{"compound": "calcium magnesium tin oxide CaMgSn2O6", "space_group": "R3, #146", "method": "r2SCAN", "energy of mixing from CaSnO3 and MgSnO3 in the R-3 structure [meV/atom]": 15.53}